DFT results

rhombohedral lanthanum aluminum oxide (#167), H–Hf defect pair (H_i–Hf_Al), net charge 0 e by r²SCAN → mean Bader charge per atom for 2 O atoms lying 3.2 Å from the defect center -1.55 e, mean Bader charge per atom for 2 O atoms lying 3.5 Å from the defect center -1.55 e, mean Bader charge per atom for 2 La atoms lying 3.6 Å from the defect center 2.13 e, mean Bader charge per atom for 2 O atoms lying 4.3 Å from the defect center -1.54 e
cubic yttrium(III) oxide (#206), H–Ge defect pair (H_i–Ge_Y), charge state +2, at the Y site coordinated by 6 O at 2.25–2.33 Å by r²SCAN → O Bader charge (one atom, 1.1 Å from the defect center) -1.42 e, O Bader charge (one atom, 2.1 Å from the defect center) -1.38 e, O Bader charge (one atom, 2.3 Å from the defect center) -1.38 e, O Bader charge (one atom, 2.4 Å from the defect center) -1.41 e, Y Bader charge (one atom, 2.4 Å from the defect center) 2.20 e, Y Bader charge (one atom, 2.5 Å from the defect center) 2.22 e
β-phase Ga2O3 (010) facet with a hydroxyl layer of 5.8 terminally bound and 5.8 bridge-bonded OH per nm², O atom (in C4H10GaO3; bonded to 2 O; accepting an H bond from O) of the adsorbed product of the step O-GaEt2* + O3 → O-GaEt(CH2CH2-OOOH)* (earlier: GaEt3 binds at O-H and loses Et as C2H6), surface coverage 0.73 nm⁻² by r2SCAN on r2SCAN+rVV10 geometries (remark: the product may have lower forms) → ground-state partial charge on O from Bader analysis -0.09 e
wurtzite ZnO (P63mc), In on Zn's site next to Na on Zn's site, charge 0 by r²SCAN → O Bader charge (one atom, 1.3 Å from the defect center) -1.28 e, O Bader charge (one atom, 2.2 Å from the defect center) -1.30 e, mean Bader charge per atom for 2 O atoms lying 2.7 Å from the defect center -1.27 e, Zn Bader charge (one atom, 2.9 Å from the defect center) 1.27 e, mean Bader charge per atom for 2 O atoms lying 3.3 Å from the defect center -1.29 e, O Bader charge (one atom, 3.5 Å from the defect center) -1.27 e
β-Si3N4(0001) with 6.0 NH2 and 6.0 NH per nm², O atom (in Cl2OV; bonded to V) of the adsorbed product of the step N-H* + VOCl3 → N-VOCl2* + HCl, coverage 0.67 per nm² by r2SCAN on r2SCAN+rVV10 geometries (remark: the product may have lower forms) → ground-state partial charge on O from Bader analysis -0.76 e
non-crystalline SiO2 carrying 4.1 Si-CH3 terminations per nm² of surface, surface O atom (bonded to 2 Si, and to Hf of the adsorbate; 1.5 Å below the adsorbate-free surface's top heavy atom) beside intact adsorbed Hf(OEt)4, surface coverage 0.34 nm⁻² by r2SCAN on r2SCAN+rVV10 geometries (remark: one small patch, and a learned potential made the glass) → ground-state partial charge on O from Bader analysis -1.62 e, Bader charge on O in the core-hole state, including the charge of the hole -0.92 e
hydroxyl-covered monoclinic HfO2(-111) with OH densities of 2.3 nm⁻² (terminal) and 2.3 nm⁻² (bridging), surface O atom (bonded to 3 Hf, and to Si of the adsorbate; 1.4 Å below the adsorbate-free surface's top heavy atom) beside intact adsorbed SiH3(NEt2), surface coverage 0.76 nm⁻² by r2SCAN on r2SCAN+rVV10 geometries → ground-state partial charge on O from Bader analysis -1.46 e, Bader charge on O in the core-hole state, including the charge of the hole -0.89 e
clean (1-102)-oriented α-Al2O3 surface, surface O atom (bonded to H and 3 Al; donating an H bond to Cl; 0.1 Å above the adsorbate-free surface's top heavy atom) beside reacted HCl (split into Cl (on Al) and H (on O)), surface coverage 0.82 nm⁻² by r2SCAN on r2SCAN+rVV10 geometries (remark: other products may be lower) → ground-state partial charge on O from Bader analysis -1.56 e, Bader charge on O in the core-hole state, including the charge of the hole -0.94 e
additional O atom in a-Cu50Ta50, single cell, most stable site, Ta neighbors at 2.12, 2.15, 2.17, 2.24, 2.25, 2.31 Å by r²SCAN (remark: a learned potential made the glass) → Bader charge QB of oxygen -1.39 e, O partial volume (approx.) 4.1 Å^3, largest single-atom displacement in the host matrix (species: Ta) 0.23 angstrom
alpha-SnO (P4/nmm), Y on Sn's site next to Y on Sn's site, charge +2 by r²SCAN → O Bader charge (one atom, 4.9 Å from the defect center) -1.35 e, Sn Bader charge (one atom, 5.5 Å from the defect center) 1.26 e, O Bader charge (one atom, 5.6 Å from the defect center) -1.31 e, O Bader charge (one atom, 6.5 Å from the defect center) -1.31 e
(111) surface of TiN with a full oxygen overlayer where the next nitrogen layer would lie and hydrogen on every third oxygen atom, O atom (in a molecule with no bond to the surface; bonded to H and C; accepting an H bond from O, donating an H bond to O) of intact adsorbed MeOH, surface coverage 1.08 nm⁻² by r2SCAN on r2SCAN+rVV10 geometries (remark: an idealized termination) → ground-state partial charge on O from Bader analysis -1.22 e
surface-hydroxylated m-ZrO2(-111) (4.5 OH_br/nm²), surface O atom (bonded to H and Zr, and to Al of the adsorbate; 0.2 Å above the adsorbate-free surface's top heavy atom) beside intact adsorbed AlMe2Cl, surface coverage 0.75 nm⁻² by r2SCAN on r2SCAN+rVV10 geometries (remark: partly dissociated, with a bond stretched by over 18%; a bond of the surface opens) → ground-state partial charge on O from Bader analysis -1.46 e, Bader charge on O in the core-hole state, including the charge of the hole -0.89 e
hydroxylated anatase TiO2(001), with 4.7 terminal OH per nm², surface O atom (bonded to 2 Ti, and to Ti of the adsorbate; 1.0 Å below the adsorbate-free surface's top heavy atom) beside the adsorbed product of the step O-Ti(OMe)3* + H2O → O-Ti(OH)(OMe)2* + MeOH (earlier: Ti(OMe)4 monomer binds at O-H and loses OMe as MeOH), coverage 0.78 per nm² by r2SCAN on r2SCAN+rVV10 geometries (remark: the real surface's full reconstruction is left out; the product may have lower forms) → ground-state partial charge on O from Bader analysis -1.18 e, Bader charge on O in the core-hole state, including the charge of the hole -0.76 e
tetragonal strontium titanium oxide (#140), H–Na defect pair (H_i–Na_Sr), net charge 0 e by r²SCAN → O Bader charge (one atom, 1.9 Å from the defect center) -1.33 e, mean Bader charge per atom for 3 O atoms lying 2.6 Å from the defect center -1.29 e, O Bader charge (one atom, 2.7 Å from the defect center) -1.29 e, mean Bader charge per atom for 2 O atoms lying 3.0 Å from the defect center -1.29 e, mean Bader charge per atom for 2 Ti atoms lying 3.0 Å from the defect center 2.29 e, O Bader charge (one atom, 3.1 Å from the defect center) -1.29 e
(2×1)-reconstructed Si(100) surface with one Si–OH and one Si–H per dimer, all Si–OH on the same side of the row, O atom (in a molecule with no bond to the surface; bonded to H and C; donating an H bond to O) of intact adsorbed EtCOOH, surface coverage 0.85 nm⁻² by r2SCAN on r2SCAN+rVV10 geometries (remark: the surface is metastable, as it has a lower form; at best metastable, as a reacted form is lower) → ground-state partial charge on O from Bader analysis -1.24 e, Bader charge on O in the core-hole state, including the charge of the hole -0.73 e, adsorbate Bader electron gain in the core-hole state (overstates charge transfer) 0.12
hydroxylated MgO(111), with 13.1 bridging OH per nm², O atom (in C5H5MgO3; bonded to C and O; one of 2 alike) of the adsorbed product of the step O-Mg(C5H5)* + O3 → O-Mg(C5H5O3)* (earlier: MgCp2 binds at O-H and loses Cp as CpH), coverage 1.09 per nm² by r2SCAN on r2SCAN+rVV10 geometries (remark: the product may have lower forms; less sure, as electrons probably drifted into a level that the hole pulls down) → Bader charge on O in the core-hole state, including the charge of the hole -0.31 e, adsorbate Bader electron gain in the core-hole state (overstates charge transfer) 0.09